DFT results

Calculations on L12 AlPt3 with MACE-MPA-0 (machine-learned potential) (remark: without LO-TO splitting) yield a top optical phonon of 194 cm-1. With EAM (force field), we obtain for CuAu3 [I4/mmm, #139] (+2.4% biaxial strain in (100), no Poisson relaxation) (remark: without LO-TO splitting) a top optical phonon of 145 cm-1. With DFT-PBEsol, we obtain for AgSiAs [R3m, #160] (remark: without LO-TO splitting) a top optical phonon of 452 cm-1. With DFT-r2SCAN, we obtain for Ir5Re [Cmmm, #65] (ε_biax = +1.5% in the (001) plane) (remark: without LO-TO splitting) a top optical phonon of 197 cm-1.